Simulation summary

According to PET-MAD-S 1.6 (machine-learned potential), a neutral vacancy on the tin sublattice in Si4C3Sn in No. 160 (supercell size: 32 atoms, reference: pure elements) has a defect formation energy of 4.3 eV. At the DFT-r2SCAN level, a neutral rhodium self-interstitial in LaRhC2 in No. 76 (supercell size: 32 atoms, reference: pure elements) shows a defect formation energy of 1.7 eV. According to GAM, a neutral boron-on-sulfur antisite defect (site 1 of 3) in Ag2SbBS4 in No. 31 (supercell size: 32 atoms, reference: pure elements) (remark: doubtful: it includes the strain energy of another functional's geometry) has a defect formation energy of 3.5 eV. At the DFT-HSE06 level, a neutral W-on-Nb antisite in Nb2W3Mo2 in R-3m (28-atom cell, from the pure elements) (remark: doubtful: it includes the strain energy of another functional's geometry) shows a defect formation energy of 0.3 eV. According to DFT-PBEsol, a neutral vacancy on the palladium sublattice (site 1 of 5) in ZrPd14Au in No. 123 (supercell size: 32 atoms, reference: pure elements) has a defect formation energy of 1.9 eV. At the DFT-HSE06 level, a neutral Al-on-In antisite in InAlS2 in Pnma (32-atom cell, from the pure elements) (remark: doubtful: it includes the strain energy of another functional's geometry) shows a defect formation energy of 0.7 eV. According to DFT-HSE06, a neutral vacancy on the arsenic sublattice (site 2 of 5) in GaAl5PAs5 in No. 25 (supercell size: 24 atoms, reference: pure elements) (remark: doubtful: it includes the strain energy of another functional's geometry) has a defect formation energy of 4.0 eV. According to DFT-HSE06, a neutral arsenic self-interstitial in Y5Ni2As in No. 69 (supercell size: 32 atoms, reference: pure elements) (remark: doubtful: it includes the strain energy of another functional's geometry) has a defect formation energy of -2.1 eV. At the r2SCAN+SOC level, a neutral gold-on-yttrium antisite defect in YAuIn in No. 157 (supercell size: 27 atoms, reference: pure elements) (remark: doubtful: it includes the strain energy of another functional's geometry) shows a defect formation energy of 2.8 eV. According to DFT-PBEsol, a neutral vacancy on the magnesium sublattice (site 2 of 2) in ordered Mg0.75Hg0.25S in No. 65 (supercell size: 32 atoms, reference: pure elements) has a defect formation energy of 4.5 eV. According to r2SCAN+SOC, a neutral C interstitial in IrCu7 in Fm-3m (32-atom cell, Cu-rich) (remark: doubtful: it includes the strain energy of another functional's geometry) has a defect formation energy of 1.5 eV. According to DFT-HSE06, a neutral Pd vacancy in Ti2PdN in R-3m (28-atom cell, from the pure elements) (remark: doubtful: it includes the strain energy of another functional's geometry) has a defect formation energy of 3.1 eV. According to PET-OMAD-S (machine-learned potential), a neutral Te vacancy (site 3 of 3) in ZrMoSeTe3 in P3m1 (24-atom cell, from the pure elements) (remark: doubtful: it includes the strain energy of another functional's geometry) has a defect formation energy of 1.8 eV. At the DFT-HSE06 level, a neutral vacancy on the palladium sublattice (10-fold site) in Pd6Sn2P in No. 157 (supercell size: 27 atoms, reference: pure elements) (remark: doubtful: it includes the strain energy of another functional's geometry) shows a defect formation energy of 1.6 eV. At the DFT-HSE06 level, a neutral Ge vacancy in Ti3GeN2 in P63/mmc (48-atom cell, from the pure elements) (remark: doubtful: it includes the strain energy of another functional's geometry) shows a defect formation energy of 1.9 eV. At the rVV10 level, a neutral vacancy on the sulfur sublattice (6-fold site) in ordered PbS0.75Te0.25 in No. 8 (supercell size: 32 atoms, reference: pure elements) shows a defect formation energy of 2.5 eV.